According to r2SCAN, a half-Heusler ScAuSn(100) slab in F-43m (remark: may be polar) has a specific surface energy of 1.52 J/m2.